## chalcopyrite zinc tin diphosphide (#122), -0.8% uniaxial strain parallel to [001]
PBEsol results
calculated Eg: 0.79 eV
measured: unstrained ZnSnP2 (I-42d): band gap 1.66 eV